Calculated properties

Experimentally, ZnS (phase not stated) has an electron affinity of 3.82 eV (300 K). DFT (r2SCAN) gives a (11-20) slab of 4H-ZnS in P6_3mc (outermost layer ZnS, subsurface ZnS, from the bulk band edges) a conduction band minimum below the vacuum level of 3.58 eV.
DFT (r2SCAN) predicts that a (001) slab of monoclinic Sr11Mg2Si10 in C2/m (outermost layer half a plane of Sr, subsurface Mg and, on the other side, outermost layer half a plane of Sr, subsurface Sr and Si) has a surface energy averaged over both terminations of 0.85 J/m² and an azimuthally averaged mean surface stress (tensile > 0) of 0.3 N/m.
hybrid DFT (HSE06) predicts that monoclinic Sb2Se3 in P2_1/c has a computed monolayer energy gap of 2.16 eV.
DFT (r2SCAN) predicts that a (110) slab of cubic MnCu7 in Fm-3m (outermost layer 4 Cu, subsurface MnCu3 and, on the other side, outermost layer MnCu3, subsurface 4 Cu) has a surface energy averaged over both terminations of 1.74 J/m² and an azimuthally averaged mean surface stress (tensile > 0) of 1.7 N/m.